Computed values

| crystal | case | method | remark | nearest-neighbour distance dNN of N (neighbour: Ti), charge 0 [Å] | displacement of N from the lattice site in charge state 0 [Å] |
|---|---|---|---|---|---|
| tetragonal BaTiO₃ | N_O, at the 2c position, 2 × Ti at ⟨d⟩ = 1.99 Å | r2SCAN | the perfect host is probably unstable at 0 K | 2.02 | 0.01 |